compound	space group	case	theory	remark	result
CaHf15C8N8	Pm, #6	(010) face	r²SCAN	-	molecular CH4 adsorption energy (DFT, r2SCAN) -0.13 eV
Sr4Nd4Ga3AlO16	C2	-	rev-vdW-DF2	-	E_f -2.98 eV per atom
palladium(II) selenide (PdSe)	P63/mmc, #194	(10-10) face	r²SCAN	-	surface energy σ 0.53 J/m²
SrCaBN2Cl	Pnma	-	r²SCAN	-	G 26 GPa; elastic modulus 67 GPa
La3Ge2	R-3, #148	-	r²SCAN	the magnetic order is undecided	maximum magnetic moment on an individual atom 0.09 Bohr magnetons; saturation magnetization 0.06 T; absolute spin polarisation at the Fermi level 0.00 %
Na2ZrTeO6	R3	-	r²SCAN	-	G 39 GPa; elastic modulus 99 GPa
Hf2O(AsO4)2	C2/m, #12	-	HSE	-	theoretical energy gap 6.28 eV
Zr2TiO6	P42/mnm, #136	-	an optimally tuned hybrid (PBE-based, with a spin-orbit correction)	-	theoretical difference between the minimum direct gap and the fundamental gap with the optimally tuned hybrid functional 0.07 eV
GaSn2Sb	I-42d, #122	(001) face	RPBE	relaxed again to a volume 10% larger than its try's	energy of hydrogen adsorption with the revised Perdew–Burke–Ernzerhof (RPBE) functional 0.23 eV
Zr5As3O	P63/mcm	(10-12) surface	r²SCAN	-	surface energy σ 1.32 J/m²
NaGdCl4	P-1, #2	-	r²SCAN	-	V/N 25.7 Å³ per atom
Ru6PdPt6Cu3Au5	Cm, #8	-	r²SCAN	-	bulk elastic modulus 220 GPa
Hf10Ga3C6	Pm, #6	-	r²SCAN	-	V/N 15.9 Å³ per atom
Hf2CN	R-3m, #166	(10-14) face	r²SCAN	-	surface energy σ 1.74 J/m²
ruthenium monophosphide (RuP)	P-1, #2	(-111) face	r²SCAN	on (−111), next to Ru	r2SCAN dissociative adsorption energy of H2 (adjacent fragments) -0.97 eV
V3N2	R-3c, #167	H_i center	r²SCAN	-	single-atom hydrogen binding energy in the host -0.11 eV; change in cell volume induced by one extra hydrogen atom 0.8 Å^3; difference in total cell magnetic moment (with minus without one interstitial H atom) 0.00 Bohr magnetons